First-principles data

Formula  Symmetry  Case  Theory  Remark  Result
monoclinic Cd₂ZnSeTe₂  Cm  -  PBEsol  -  incompressibility 48 GPa
rhombohedral Ga₄AlP₂As₃  R3m  (0001)-plane biaxial strain: +1.5%  r2SCAN  without LO-TO splitting  highest-frequency Γ mode without LO–TO splitting 403 1/cm
orthorhombic calcium antimonide (CaSb₂)  Cmcm  -  LDA  -  formation enthalpy -0.70 eV atom⁻¹
orthorhombic Sc₂SSe₂  Immm  -  MS0  -  directional harmonic mean hole mass ⟨1/mh*⟩⁻¹ 0.360 m0
MgCu2SnTe4  I-42m  -  PET-OMat-S (machine-learned potential)  -  lowest zone-center optical phonon frequency (negative if imaginary) 43.21 1/cm
SnGe7  R3  -  WC  -  mean density of states in a window of roughly ±0.2 eV centred on EF 0.250 states/eV per atom
Pb7S2Se2Te3  C2/m  -  PET-OMAD-S (machine-learned potential)  without LO-TO splitting  highest-frequency Γ mode without LO–TO splitting 177 1/cm
trigonal Mg-Pd-Sn compound Mg₂Pd₃Sn  P3̄m1  -  HSE06  -  formation enthalpy -0.86 eV atom⁻¹